Simulation summary

the reaction SiF3N(CH3)2* → N(CH3)2* + SiF3* on Si-terminated tetragonal WSi2(112)
functional: rev-vdW-DF2
remark: not checked against measurements
ΔE of reaction with adsorbates at infinite separation: -0.67 eV